Relaxed structures from a DFT study of SiH4 adsorbed on Co/Si-terminated CoSi(100) precovered with 3.4 CH2CHCH2 per nm²

They can include metastable forms and reference structures, such as a clean host or a free molecule. Learned potentials proposed many of the starting structures, and made any amorphous part.

A slab (C12Co48H20Si48), relaxed in rev-vdW-DF2 with the first 48 atoms held:
128
Lattice="12.4992 0 0 -3.1248 9.3744 0 0 0 25" pbc="T T F"
Co 0 2.219 6
Co 6.25 2.219 6
Co 3.125 5.344 6
Co 9.374 5.344 6
Co 0 8.469 6
Co 6.25 8.469 6
Si 0.983 0 6.055
Si 7.232 0 6.055
Si 4.107 3.125 6.055
Si 10.357 3.125 6.055
Si 0.983 6.25 6.055
Si 7.232 6.25 6.055
Si 4.687 0.58 6.874
Si 10.937 0.58 6.874
Co 2.468 1.562 6.929
Co 8.718 1.562 6.929
Si 1.562 3.704 6.874
Si 7.812 3.704 6.874
Co -0.657 4.687 6.929
Co 5.593 4.687 6.929
Si -1.562 6.829 6.874
Si 4.687 6.829 6.874
Co 2.468 7.812 6.929
Co 8.718 7.812 6.929
Co 4.687 2.468 8.21
Co 10.937 2.468 8.21
Co 1.562 5.593 8.21
Co 7.812 5.593 8.21
Co -1.562 8.718 8.21
Co 4.687 8.718 8.21
Si 0.58 1.562 8.264
Si 6.829 1.562 8.264
Si 3.704 4.687 8.264
Si 9.954 4.687 8.264
Si 0.58 7.812 8.264
Si 6.829 7.812 8.264
Co 5.344 0 9.139
Co 11.594 0 9.139
Si 3.125 0.983 9.084
Si 9.374 0.983 9.084
Co 2.219 3.125 9.139
Co 8.469 3.125 9.139
Si 0 4.107 9.084
Si 6.25 4.107 9.084
Co -0.906 6.25 9.139
Co 5.344 6.25 9.139
Si 3.125 7.232 9.084
Si 9.374 7.232 9.084
Co 0.004 2.23 10.419
Co 6.27 2.226 10.425
Co 3.141 5.348 10.408
Co 9.406 5.363 10.418
Co 0.008 8.463 10.414
Co 6.271 8.488 10.417
Si 4.111 3.125 10.487
Si 10.355 3.122 10.506
Si 0.979 6.238 10.49
Si 7.242 6.269 10.469
Si -2.154 9.363 10.493
Si 4.114 9.372 10.497
Si 4.693 0.578 11.279
Si 10.946 0.564 11.334
Co 2.485 1.513 11.291
Si 1.573 3.665 11.29
Si 7.84 3.696 11.299
Co 5.583 4.697 11.31
Si -1.531 6.8 11.324
Si 4.692 6.8 11.324
Co 2.469 7.77 11.318
Co 8.716 1.546 11.399
Co -0.643 4.651 11.384
Co 8.721 7.791 11.389
Co 7.864 5.606 12.534
Co 4.754 2.516 12.605
Co 10.935 2.458 12.597
Co 1.608 5.547 12.563
Co -1.546 8.7 12.581
Co 4.702 8.653 12.569
Si 0.579 1.542 12.847
Si 6.868 1.534 12.825
Si 3.722 4.705 12.841
Si 9.978 4.663 12.836
Si 0.595 7.786 12.814
Si 6.833 7.774 12.834
Co 2.286 3.017 13.345
Co 2.197 9.352 13.339
Si 3.223 0.907 13.433
Si 6.348 4.08 13.4
Co -0.813 6.156 13.479
Co 8.484 9.306 13.493
Si 9.449 0.852 13.624
Co 8.419 3.129 13.556
Si 0.16 3.95 13.604
Co 5.379 6.128 13.591
Si 9.521 7.103 13.601
Si 3.136 7.198 13.58
C -0.305 6.672 15.433
C 8.956 7.15 15.44
C 8.261 8.469 15.425
C 12.066 0.321 15.479
H 7.794 0.696 15.541
C 8.841 1.029 15.462
C 8.945 2.515 15.47
C -0.059 4.139 15.521
C -0.871 5.391 15.489
C 4.749 6.793 15.488
C 3.26 6.977 15.493
H 0.65 0.334 15.631
C 7.847 3.382 15.556
C 5.376 5.542 15.604
H 0.772 6.773 15.558
H 9.938 2.928 15.661
H 10.569 5.282 15.734
H 8.262 6.328 15.653
H -0.878 7.552 15.725
H 5.339 7.689 15.689
H 7.202 8.45 15.675
H 11.545 1.21 15.833
H 6.87 2.967 15.829
H 4.766 4.659 15.824
H 2.738 6.066 15.82
H 8.025 4.408 15.876
H -0.562 3.294 16.007
H 0.933 4.279 15.978
H 6.389 5.512 16.001
H 2.929 7.838 16.093
H 9.778 7.123 16.168
H 9.438 0.558 16.256
